Simulation summary

At the HSE06 level, the Mg-Pt-Sn compound Mg2PtSn in P4/mmm, no. 123 shows a calculated band gap of 0.00 eV. According to PBEsol, Ag2Ga4As2SeS3 in C2, no. 5 has a Hill shear modulus of 26.18 GPa, a Hill Young's modulus EH of 69.48 GPa, a highest phonon frequency at q = 0 for the cell used in the calculation of 328.7 cm^-1, an E_mix (ref. AgGa2AsSe2 and AgGa2AsS2, both I-4m2) of -0.486 meV atom⁻¹, a Voigt-Reuss-Hill Poisson ratio ν_VRH of 0.327 and a longitudinal sound velocity vl (polycrystalline) of 4.460 km/s. At the r2SCAN level, neutral interstitial C (C_i) in lithium barium niobium oxide (Li3BaNb4O12) in Im-3, no. 204 (40-atom supercell) shows a displacement d_max of the most displaced host atom of 1.239 Å. According to r2SCAN, a neutral vacant N site (Va_N) (next to 2 Ga and 2 In) in indium gallium aluminum nitride (In3Ga2AlN6) in P2, no. 3 (24-atom supercell) (remark: doubtful: the moment doesn't fit the electron count, so bands are partly filled on this k-mesh) has a net spin magnetization integrated over the cell of 0.777 μB and a largest single-site spin moment (m_max) of 0.066 μB. According to PBEsol, the (010) facet of thallium tantalum selenide (TlTaSe3) in Pnma, no. 62 (slab thickness = 5.4 Å) has a calculated Eg^dir of 0.848 eV. According to HSE06, a neutral vacant O site (Va_O) in strontium ruthenium aluminum oxide (SrRuAlO6) in P312, no. 149 (vs. pure elements, 27 atoms/cell) (remark: doubtful: it includes the strain energy of another functional's geometry) has an energy of formation of -0.73 eV. At the r2SCAN+SOC level, the (100) facet of palladium tin germanide (Pd7SnGe2) in I4/mmm, no. 139 (slab thickness = 6.0 Å) shows a DOS within ~0.2 eV of EF of 0.343 states/eV per atom. According to PBEsol, N at the S position (N_S) (site 2 of 2) in barium hafnium sulfide (BaHf4S8) in R-3m, no. 166 (1 of 16 replaced) has a DOS within ~0.4 eV of EF of 0.282 states/eV per atom. At the r2SCAN+rVV10 level, a neutral vacant Se site (Va_Se) (site 2 of 3) in tantalum palladium selenide (Ta2PdSe6) in C2/m, no. 12 (27-atom supercell) shows a DOS within ~0.4 eV of EF of 0.198 states/eV per atom. According to PBEsol, the (100) facet of Fe-Pd-Ni compound Fe3PdNi6 in P2_1/m, no. 11 (slab thickness = 12.6 Å) has a mean distance to the closest neighbouring atom of 2.423 Å, a distance between the top and bottom atomic planes of the slab of 11.47 Å and a shortest interatomic distance d_min of 2.344 Å. At the HSE06 level, the (10-10) surface of Mg2Sc3Pd4 in P-3m1 (7.9 Å film) shows a calculated band gap of 0.00 eV. According to r2SCAN, Y substituting for Ba (7-fold site) in orthorhombic Ba2SiO4 in Pnma (1 in 8) has a lattice parameter along the a axis of 7.558 Å, a lattice parameter b of 5.700 Å, a lattice constant c of 10.19 Å, a mean distance between the dopant and its 7 nearest neighbours of 2.457 Å and a relative variation of the volume per atom of -1.976 %. At the SG4 level, a neutral vacant As site (Va_As) (site 7 of 8) in indium gallium arsenide (In3Ga5As8) in P1, no. 1 (vs. pure elements, 32 atoms/cell) (remark: doubtful: it includes the strain energy of another functional's geometry) shows an energy of formation of 3.03 eV. According to PBEsol+DMFT, the (110) facet of Sc-V compound ScV2 in I4/mmm, no. 139 (slab thickness = 4.5 Å) has a largest long-lived d-shell local moment in the paramagnetic state of 0.543 μB, a largest instantaneous d-shell magnetic moment of 2.058 μB and a quasiparticle mass renormalisation of 1.460. According to PBEsol, the Fe-Ni compound Fe3Ni2 in Pmna, no. 53 has a lowest ω_opt(Γ) (< 0 if imaginary) of 58.27 cm^-1. At the r2SCAN level, a neutral vacant As site (Va_As) (next to 1 B) in Ga3B2As5 in Imm2, no. 44 (vs. pure elements, 50 atoms/cell) shows an energy of formation of 2.95 eV. At the HSE06 level, a neutral Cd-on-In antisite (Cd_In) in copper cadmium indium selenide (CuCd2InSe4) in Cm, no. 8 (vs. pure elements, 32 atoms/cell) (remark: doubtful: it includes the strain energy of another functional's geometry) shows an energy of formation of 0.78 eV. At the r2SCAN level, the (10-10) surface of CdZn2Se3 in P31m (6.1 Å film) shows a calculated band gap of 2.38 eV. At the r2SCAN+D3(BJ)-ATM level, the (001) facet of cesium vanadium fluoride (Cs2VF4) in I4/mmm, no. 139 (slab thickness = 14.6 Å) (remark: not the ground state) shows a largest single-site spin moment (m_max) of 2.409 μB. According to HSE06, the (010) facet of barium palladium tin antimonide (BaPd2SnSb) in P2_1/m, no. 11 (slab thickness = 9.3 Å) (remark: doubtful) has a DOS within ~0.2 eV of EF of 0.544 states/eV per atom. According to LDA, P at the S position (P_S) in Y5Se5S2 in C2/m, no. 12 (1 of 6 replaced) (remark: doubtful: it includes the strain energy of another functional's geometry) has a substitution energy E_sub of 1.91 eV. According to PBEsol, Zn substituting for Li (site 1 of 2) in Li2PbGeCl6 in R3 (1 in 6) has a substitution energy E_sub of 3.63 eV. According to SevenNet-0 (machine-learned potential), the Sc-Ir-Co-Ni compound Sc4Ir2CoNi in C2/m, no. 12 has a volume of 16.3 Å3/atom. At the TM level, a D022 niobium trialuminide(100) slab in I4/mmm, no. 139 (slab thickness = 7.6 Å) shows a DOS within ~0.2 eV of EF of 0.597 states/eV per atom. According to r2SCAN+rVV10, palladium lead fluoride (PdPbF6) in R-3m, no. 166 has a calculated maximum bandgap in the neighbourhood of the Fermi energy of 1.798 eV and a calculated E_LUMO − E_HOMO of 1.798 eV. According to LDA, a neutral vacant Sn site (Va_Sn) in palladium tin selenide (PdSnSe3) in C2/m, no. 12 (30-atom supercell) (remark: doubtful: the moment doesn't fit the electron count, so bands are partly filled on this k-mesh) has a net spin magnetization integrated over the cell of 0.986 μB and a largest single-site spin moment (m_max) of 0.187 μB. According to PBEsol, BaMgAsH in P4/nmm, no. 129 has a lowest ω_opt(Γ) (< 0 if imaginary) of 74.71 cm^-1, an average high-frequency dielectric constant of 7.824 and a static refractive index n(0) averaged over directions of 2.797. At the HSE06 level, an In5Te2Se2S(11-20) slab in R3m, no. 160 (slab thickness = 4.2 Å) shows a calculated band gap of 0.00 eV. At the HSE06 level, As at the Si position (As_Si) in Cu2ZnSiSe4 (copper zinc silicon selenide) in Pmn2_1, no. 31 (1 of 4 replaced) (remark: doubtful: a hybrid seldom loses a moment, so this one has probably kept a false state from its start) shows a calculated maximum bandgap in the neighbourhood of the Fermi energy of 1.227 eV, a calculated E_LUMO − E_HOMO of 0.000 eV, a net spin magnetization integrated over the cell of 0.000 μB and a largest single-site spin moment (m_max) of 0.000 μB. Measurements on undoped Cu2ZnSiSe4 (wurtz-stannite, Pmn21) find a band gap of 2.2 eV (indirect, E parallel to c, extrapolated to 0 K). According to r2SCAN+rVV10, Mn substituting for Mg (site 6 of 6) in Mg4YCu in Cmmm (1 in 32) (remark: doubtful: it includes the strain energy of another functional's geometry) has a substitution energy E_sub of 0.43 eV. According to r2SCAN, La4PdSeO2 in P2/m, no. 10 has a calculated band gap of 0.00 eV. According to evGW0@r2SCAN, In3Al2SbAs4 in Cm, no. 8 has a calculated band gap of 1.06 eV.